DFT results

Task: estimate the ωB97M-V//ωB97X-D3(BJ) result for the gas-phase reaction Mo(MeCp)(CO)2(NO) + SiH(OSiH3)3 → MoH(CO)2(NO) + Si(OSiH3)3(cyclo[C(CH3)CHCHCHCH]) (second reactant: a molecular model of a hydride; surface modeled: silica) (remark: not checked against measurements; the saddle lies below the separated products).
Answer: 298 K activation enthalpy for the singlet channel measured from the separated-reactant asymptote 213.6 kJ/mol